DFT results

| Formula | Space group | Method | Result |
|---|---|---|---|
| C15 ZrIr2 | - | PBE | modulus of elasticity in shear 125 GPa; modulus of elasticity 321 GPa |
| Rb2(OH)Cl | P2_1/m, monoclinic | r2SCAN+rVV10 | V/N 23.3 Å³ per atom |